First-principles data

Crystal	Symmetry	Case	Theory	Remark	Result
diamond cubic Si	No. 227	V$_{\mathrm{Si}}$-C$_{\mathrm{Si}}$, charge -1, Cs symmetry, local vibrational mode: the highest of 2	r²SCAN	-	mode kinetic energy fraction on the defect C 0.81; greater of the fractional contributions to the mode kinetic energy from the 2 Si neighbours 1.86 Å away from the C of the defect 0.09; lesser of the fractional contributions to the mode kinetic energy from the 2 Si neighbours 1.86 Å away from the C of the defect 0.09; displacement angle θ relative to ⟨110⟩ (defect C) 0 deg
alpha-quartz SiO$_2$	No. 154	C$_{\mathrm{Si}}$, charge 0, C2 symmetry, local vibrational mode: the highest of 6, in a phonon gap	r²SCAN	-	mode kinetic energy fraction on the defect C 0.41; kinetic energy fraction of the mode localized on an O atom near the defect 0.11; KE(O)/KE(mode) for O at 1.38 Å from defect C (higher ratio of 2 such atoms) 0.08; fraction of the mode's kinetic energy on an O atom 1.38 Å from the defect's C (smaller fraction of 2 such atoms) 0.08; polar angle θ of the displacement relative to c (defect C) 61 deg
β-Si$_3$N$_4$	-	C$_{\mathrm{Si}}$-Al$_{\mathrm{Si}}$, charge 0, C1 symmetry, local vibrational mode: the 3rd highest of 3, mostly of atoms other than the defect's C, in a phonon gap	r²SCAN	may lie within the host's longitudinal optical band	fractional contribution to the kinetic energy of the mode from one nitrogen atom located 1.36 Å from the defect carbon 0.30; fractional contribution to the kinetic energy of the mode from one nitrogen atom located 1.39 Å from the defect carbon 0.23; fractional contribution to the kinetic energy of the mode from one nitrogen atom located 1.41 Å from the defect carbon 0.11; modal KE fraction (nearby Si, higher value of 2) 0.07; mode kinetic energy fraction on the defect C 0.07; modal KE fraction (nearby Si, lower value of 2) 0.06
wurtzite GaN	P63mc	Sc on Ga's site next to interstitial H, charge +1, Cs symmetry, local vibrational mode: the 5th highest of 5, mostly of atoms other than the defect's H, in a phonon gap	r²SCAN	-	fractional contribution to the kinetic energy of the mode from one nitrogen atom located 1.02 Å from the defect hydrogen 0.72
4H-SiC	-	O$_{\mathrm{i}}$-C$_{\mathrm{i}}$, 4H polytype, charge +2, Cs symmetry, local vibrational mode: the 4th highest of 6 found about its light atoms, mostly of atoms other than the defect's C and O, in a phonon gap	r²SCAN	further local modes may be missing	E$_{kin}$(atom)/E$_{kin}$(mode) for one C at 1.39 Å from the defect C 0.48; kinetic energy fraction of the mode localized on a C atom near the defect 0.06; squared amplitude of the normalized mass-weighted eigenvector on a Si atom 1.74 Å from the defect O 0.03; E$_{kin}$(atom)/E$_{kin}$(mode) for one C at 1.43 Å from the defect C 0.02
InGaZnO$_4$ (indium gallium zinc oxide)	No. 10	O$_{\mathrm{i}}$-Si$_{\mathrm{Ga}}$, Ga and Zn ordered in rows, charge +1, C1 but nearly Cs symmetry, local vibrational mode: the highest of 4, mainly a stretch of O-O	r²SCAN	-	normalised kinetic energy distribution (KED) weight in the mode for a neighbouring O atom 1.44 Å away from the defect's O 0.51; mode kinetic energy fraction on the defect O 0.47